InLu₅ (P4/mmm, no. 123) / PBEsol / bulk modulus: 53 GPa
BeCdO₂ (Pmn2₁, no. 31) / PBEsol / formation enthalpy: -1.79 eV atom⁻¹
WMoS3Se (P3m1), +2.4% uniaxial strain along [0001] / r²SCAN+D3(BJ) (remark: without LO-TO splitting) / highest optical phonon frequency at Γ: 467 cm⁻¹
As₄GaIn₃ (P2/m, no. 10), at 1.5 GPa / r2SCAN / minimum optical phonon frequency ω_min at the Γ point (imaginary modes negative): 37.15 cm⁻¹